{"formula": "reaction Mo(CH2CHCH2)Cp(CO)2* → Mo(CH2CHCH2)Cp(CO)* + CO* on Mo(110) precovered with 4.6 NH per nm²", "case": "1.75 nm² surface supercell", "xc": "RPBE//rev-vdW-DF2", "remark": "the barrier may be too high, as the path starts above the reactants' lowest state", "activation barrier from the adsorbed reactant [eV]": 0.68, "energy of the transition state relative to the gas-phase reactant [eV]": -1.07, "energy of the transition state less that on the clean surface, both relative to the gas [eV]": 0.86}
{"formula": "reaction Ru(CH3C(CH)CHC(CH2)CH3)* → Ru* + CH3C(CH)CHC(CH2)CH3* on Ru(10-15) precovered with 13.3 O per nm²", "case": "1.35 nm² surface supercell", "xc": "RPBE//rev-vdW-DF2", "remark": "the layer rearranges into a higher form than its reference, and a lower one may exist; the search may have missed a lower arrangement of the layer", "activation barrier from the adsorbed reactant [eV]": 5.65, "reverse activation barrier from the separately adsorbed products [eV]": 3.71}
{"formula": "surface step Ni(CO)4(ads) → Ni(CO)3(ads) + CO(ads) on Al/Ni-terminated NiAl(110) with a preadsorbed C2H5 coverage of 4.3 nm⁻²", "case": "0.94 nm² surface supercell", "xc": "r²SCAN+rVV10//rev-vdW-DF2", "remark": "the same calculation in rev-vdW-DF2 missed its lab check on clean surfaces' barriers; the layer rearranges into a higher form than its reference, and a lower one may exist", "activation barrier from the adsorbed reactant [eV]": 0.09}
{"formula": "reaction Si3H8* → SiH3SiH2* + SiH3* on Ni-terminated δ-Ni2Si(100) (axes b < a < c) precovered with 5.7 Cl per nm²", "case": "1.05 nm² surface supercell", "xc": "rev-vdW-DF2", "remark": "this method missed its lab check on clean surfaces' barriers; an adsorbed state may be short-lived; it may split as it lands; only an estimate, as no saddle converged", "activation barrier from the adsorbed reactant [eV]": 0.75}
{"formula": "*CH2CH(O)CCH → *CHCCH(CH)O + *H over Rh(100)", "xc": "r²SCAN+rVV10//rev-vdW-DF2", "remark": "the same calculation in rev-vdW-DF2 missed its lab check", "activation barrier from the adsorbed reactant [eV]": 0.46}
{"formula": "the reaction Ir(C2H4)2(Cp)* → Ir(C2H4)2* + (Cp)* on Ir(211) precovered with 7.7 CO per nm²", "case": "1.82 nm² cell", "xc": "r²SCAN+rVV10//rev-vdW-DF2", "remark": "the same calculation in rev-vdW-DF2 missed its lab check on clean surfaces' barriers; the barrier may be too high, as the path starts above the reactants' lowest state; DFT didn't follow the whole path", "activation barrier from the adsorbed reactant [eV]": 2.28, "energy of the transition state relative to the gas-phase reactant [eV]": -0.06}
{"formula": "decomposition of chemisorbed or physisorbed SiFN(CH3)2 to surface-bound SiN(CH3)2 and F on Co/Si-terminated CoSi2(110)", "xc": "r²SCAN+rVV10//rev-vdW-DF2", "remark": "the same calculation in rev-vdW-DF2 missed its lab check; the surface itself rearranges", "activation barrier from the adsorbed reactant [eV]": 0.78}
{"formula": "SiCl2SiCl3* dissociation to SiCl3* and SiCl2* on the mixed Ni/Si termination of NiSi(010) (b < a < c setting)", "xc": "r²SCAN+rVV10//rev-vdW-DF2", "remark": "the same calculation in rev-vdW-DF2 missed its lab check; the saddle has no imaginary mode on a rigid slab", "activation barrier from the adsorbed reactant [eV]": 0.41}
{"formula": "*WO(C2H5)F3 → *WO(C2H4)F3 + *H over W(110)", "xc": "optB88-vdW//rev-vdW-DF2", "remark": "the same calculation in rev-vdW-DF2 missed its lab check", "activation barrier from the adsorbed reactant [eV]": 0.85}
{"formula": "reaction (Cp)* → cyclo[CCHCHCHCH]* + H* on Al/Cu-terminated θ-CuAl2(101)", "xc": "optB88-vdW//rev-vdW-DF2", "remark": "the same calculation in rev-vdW-DF2 missed its lab check", "activation barrier from the adsorbed reactant [eV]": 1.50}
{"formula": "surface reaction SiH2Cl2* → SiH2Cl* + Cl* over CoSi(100) (Co/Si termination) at an iPr-amd coverage of 1.3 per nm²", "case": "1.56 nm² cell, iPr-amd: N,N'-diisopropylacetamidinate", "xc": "r²SCAN+rVV10//rev-vdW-DF2", "remark": "the same calculation in rev-vdW-DF2 missed its lab check on clean surfaces' barriers; it may split as it lands; the barrier may be too high, as the path starts above the reactants' lowest state; the slab's lower magnetic state isn't used", "activation barrier from the adsorbed reactant [eV]": 0.58}
{"formula": "surface reaction Al(C2H5)(CH3O)* → Al(CH3O)* + C2H5* over Al-terminated D0_23-ZrAl3(110)", "xc": "rev-vdW-DF2", "remark": "this method missed its lab check", "activation barrier from the adsorbed reactant [eV]": 0.86}